Rh(C2H4) + CO dissociation channel of the isolated Rh(C2H4)(CO) molecule / r2SCAN-D4//ωB97X-D3(BJ) (remark: not checked against measurements) / bond strength (BDE, 0 K): 2.12 eV